Simulation summary

At the rev-vdW-DF2 level, Se vacancy filled by CO in a freestanding 2H-MoSe2 monolayer (remark: such values missed their lab check) shows a transition level above valence band (-1/-2) of 1.95 eV, a transition level below conduction band (-1/-2) of -0.46 eV and a transition level relative to the vacuum level (-1/-2) of -3.58 eV.

At the HSE06 hybrid DFT level, the (N_Si + Sn_Si) complex in silicon (in its lowest form at each charge) shows a transition level above valence band (+1/0) of 0.69 eV, a pressure coefficient of the transition level's height above the valence band (+1/0) of 10 meV/GPa and a pressure coefficient of the transition level's depth below the conduction band (+1/0) of -28 meV/GPa.